Simulation summary

Within HISS, Sc<sub>2</sub>RhGa<sub>8</sub> (P4/mmm) is found to have a density of states within about 0.4 eV of the Fermi energy of 0.255 states/eV per atom.
Within GGA-PBEsol, As<sub>Se</sub> in a sheet of beryllium selenide (5.56% As) (remark: doubtful) is found to have a work function Φ of 5.38 eV.
the Cs<sub>2</sub>Sb (010) surface (Pnma) (9.5 Å film) was studied in r2SCAN meta-GGA (remark: doubtful: the k-mesh, or the interpolation on it, may be too coarse), where its ionization potential (IP) equals 1.63 eV.
Neutral v<sub>Mn</sub> in Ag<sub>2</sub>MnGeS<sub>4</sub> (I-4) (32-atom cell) was studied in PBEsol+DMFT, where its maximum dynamically screened moment of a d shell in the paramagnetic state equals 4.736 Bohr magnetons and its largest instantaneous d-shell magnetic moment equals 4.765 Bohr magnetons.